First-principles data

Formula, Space group, System, Method, Remark, Result
MnCo2Zn4, R-3m, -, BLYP, -, electronic density of states near the Fermi level (within about 0.2 eV) 0.554 states/eV per atom; spin polarisation of the electronic states near the Fermi level -1.09 %; highest spin magnetic moment among all atomic sites 3.033 Bohr magnetons
cubic IrPdMg₂, #225, -, DFT (r2SCAN), -, "electronic density of states near the Fermi level (within about 0.2 eV) 0.328 states/eV per atom; average band velocity magnitude at EF 8.060 10⁵ m/s; Drude plasma energy ħω_p averaged over directions 6.559 eV; product of resistivity and electron mean free path, averaged over directions 10.39 10⁻¹⁶ Ω m²"
cubic NbCu₃, #221, -, rVV10, -, electronic density of states near the Fermi level (within about 0.2 eV) 1.780 states/eV per atom; average band velocity magnitude at EF 1.974 10⁵ m/s
hcp Ir, P63/mmc, -, hybrid DFT (HSE06), -, electronic density of states near the Fermi level (within about 0.2 eV) 0.912 states/eV per atom
cubic MnCo₂Al, #225, -0.8% equibiaxial strain in (001), DFT (PBEsol), -, electronic density of states near the Fermi level (within about 0.2 eV) 0.518 states/eV per atom; average band velocity magnitude at EF 1.618 10⁵ m/s; spin polarisation of the electronic states near the Fermi level 85.66 %; highest spin magnetic moment among all atomic sites 2.576 Bohr magnetons; total energy per atom referenced to zero strain 1.147 meV atom⁻¹; mean biaxial stress (tension positive) -2.068 GPa
orthorhombic Sr₂AuZn, #38, -, DFT (PBEsol), -, "electronic density of states near the Fermi level (within about 0.2 eV) 0.606 states/eV per atom; average band velocity magnitude at EF 4.303 10⁵ m/s; isotropic shear modulus μ (Hill approximation) 14.73 GPa; Hill Young's modulus EH 38.62 GPa; Drude plasma energy ħω_p averaged over directions 3.846 eV; product of resistivity and electron mean free path, averaged over directions 19.43 10⁻¹⁶ Ω m²"
V4ReMo3, Fmmm, -, DFT (PBEsol), -, electronic density of states near the Fermi level (within about 0.2 eV) 0.636 states/eV per atom; isotropic shear modulus μ (Hill approximation) 105.0 GPa; Hill Young's modulus EH 277.4 GPa; Hill-averaged Poisson ratio 0.321; longitudinal wave velocity of the polycrystalline aggregate 6.295 km/s; transverse sound velocity vt of the polycrystalline aggregate 3.231 km/s
YZn2Ge, P4/mmm, +0.8% biaxial strain in the (001) plane, r2SCAN+rVV10, -, electronic density of states near the Fermi level (within about 0.2 eV) 0.267 states/eV per atom; average band velocity magnitude at EF 9.684 10⁵ m/s
tetragonal TaRu₅Si₄, #123, "+1.5% biaxial strain parallel to (110), zero out-of-plane strain", DFT (r2SCAN), -, electronic density of states near the Fermi level (within about 0.2 eV) 0.364 states/eV per atom; mean biaxial stress (tension positive) 8.361 GPa
orthorhombic PtCd₃, #47, -, DFT (PBEsol), -, "electronic density of states near the Fermi level (within about 0.2 eV) 0.303 states/eV per atom; average band velocity magnitude at EF 10.16 10⁵ m/s; Drude plasma energy ħω_p averaged over directions 7.482 eV; product of resistivity and electron mean free path, averaged over directions 10.39 10⁻¹⁶ Ω m²"
trigonal HfSeTe, #164, -, BEEF-vdW, -, electronic density of states near the Fermi level (within about 0.2 eV) 0.241 states/eV per atom
cubic MgSn₃, #221, -, DFT-LDA, doubtful, electronic density of states near the Fermi level (within about 0.2 eV) 0.513 states/eV per atom; average band velocity magnitude at EF 8.237 10⁵ m/s
RePt2, Cmcm, -, r2SCAN-L, -, electronic density of states near the Fermi level (within about 0.2 eV) 0.708 states/eV per atom
Mg4AuAl, I422, -, DFT (PBEsol), -, "electronic density of states near the Fermi level (within about 0.2 eV) 0.396 states/eV per atom; Drude plasma energy ħω_p averaged over directions 6.525 eV; in-plane Drude plasma frequency 6.458 eV; unscreened plasma frequency along c 6.658 eV; product of resistivity and electron mean free path, averaged over directions 10.72 10⁻¹⁶ Ω m²; basal-plane resistivity scaling figure of merit (ρ0λ) 10.77 10⁻¹⁶ Ω m²"
Sn4S5, I4/m, +2.4% biaxial strain in the (110) plane, hybrid DFT (HSE06), "doubtful: the cells may differ in a second way, such as a distortion that only some of them made, so their differences needn't come from the stated change", electronic density of states near the Fermi level (within about 0.2 eV) 0.094 states/eV per atom; total energy per atom referenced to zero strain -4.177 meV atom⁻¹; mean biaxial stress (tension positive) 0.806 GPa
orthorhombic ScHf₂N, #65, -, r2SCAN+SOC, -, electronic density of states near the Fermi level (within about 0.2 eV) 0.685 states/eV per atom; average band velocity magnitude at EF 3.570 10⁵ m/s